Computed values

Crystal & Functional & Remark & Harmonic Gibbs free energy of adsorption at 10 Pa and 200 °C [eV] & Harmonic Gibbs free energy of adsorption at 10 Pa and 300 °C [eV] & Harmonic Gibbs free energy of adsorption at 10 Pa and 400 °C [eV] \\
\hline
CH2CHCHCH2_ads on rhodium (111) & RPBE//rev-vdW-DF2 & the same calculation in rev-vdW-DF2 missed its lab check on binding energies & 0.37 & 0.65 & 0.93 \\
MoI4/Mo3Si(110) (Si-terminated) & optB88-vdW//rev-vdW-DF2 & the same calculation in rev-vdW-DF2 missed its lab check on binding energies & -2.42 & -2.12 & -1.82 \\
CH3CH2CH2CH3_ads on iridium (111) & optB88-vdW//rev-vdW-DF2 & the same calculation in rev-vdW-DF2 missed its lab check on binding energies & 0.50 & 0.74 & 0.97 \\
CH3CH2CH2CH3 adsorbed on Ru(0001) & rev-vdW-DF2 & this method missed its lab check on binding energies & 0.58 & 0.81 & 1.04 \\